First-principles data

Q: What does RPA@r²SCAN give for CsClF2 [No. 12] (remark: doubtful: it includes the strain energy of another functional's geometry)?
A: The enthalpy of formation is -1.8 eV atom⁻¹.

Task: estimate the rev-vdW-DF2 result for Sn4Rh4CaSr [No. 65].
Answer: enthalpy of formation -0.3 eV atom⁻¹

Q: What does GGA-PBEsol give for CaPdO3 [Cmcm]?
A: The enthalpy of formation is -1.6 eV atom⁻¹.

Task: estimate the r²SCAN result for BaCdO2 [R-3m].
Answer: enthalpy of formation -2.0 eV atom⁻¹